trigonal LaO₆PbSb(112̄0) (space group P312, trigonal), t_film = 5.5 Å by PBEsol -> electron affinity 5.33 eV
In5GaSb6 (space group C2), (100) surface, 6.8 Å film by r2SCAN -> electron affinity 4.29 eV
monoclinic S₂Sb (space group C2/m, monoclinic), ultrathin sheet, 2-layer by LDA -> electron affinity 3.73 eV
rhombohedral ordered Mg₀.₈Zn₀.₂Se(112̄0) (space group R3m, rhombohedral), t_film = 4.1 Å by HLE17 -> electron affinity 3.82 eV
tetragonal ordered In₀.₂Al₀.₈N(100) (space group I4̄, tetragonal), t_film = 7.1 Å by HISS -> electron affinity 4.64 eV
triclinic O₂SnZn(001) (space group P1̄, triclinic), t_film = 22.2 Å by HSE06 -> electron affinity 3.36 eV
PbSnS2 (space group Pmmn), (100) surface, 4.1 Å film by WC -> electron affinity 3.34 eV
calcium stannate, (110) surface slab, around 12 Å in thickness, indices relative to the ordered structure's axes, outermost Ca exchanged for Sr by PBEsol (remark: doubtful: the cells may differ in a second way, such as a distortion that only some of them made, so their differences needn't come from the stated change) -> electron affinity 3.30 eV
trigonal CrO₆OsTl(112̄0) (space group P312, trigonal), t_film = 5.1 Å by EV93 -> electron affinity 4.31 eV
trigonal ordered Cd₀.₅Hg₀.₅Te(112̄0) (space group P3m1, trigonal), t_film = 9.2 Å by PBEsol -> electron affinity 4.03 eV
orthorhombic CdPbSnTe₃(100) (space group Imm2, orthorhombic), t_film = 8.8 Å by LDA -> electron affinity 4.49 eV
orthorhombic ordered Hg₀.₅Zn₀.₅Se(100) (space group Pna2₁, orthorhombic), t_film = 14.3 Å by BLYP+D3 -> electron affinity 4.42 eV
rhombohedral Cl₆LaNa₃(112̄0) (space group R3̄, rhombohedral), t_film = 14.0 Å by r2SCAN+D3(BJ) -> electron affinity 2.99 eV
tetragonal AlIn₂PSb₂(100) (space group I4̄m2, tetragonal), t_film = 4.4 Å by r2SCAN+D4 -> electron affinity 3.87 eV
monoclinic Al₂In₂PSb₃(010) (space group Cm, monoclinic), t_film = 10.9 Å by HSE06 -> electron affinity 4.00 eV
monoclinic S₅Se₅Sn₄Ti (space group Cm, monoclinic), ultrathin sheet, 2-layer by LDA (remark: doubtful) -> electron affinity 5.87 eV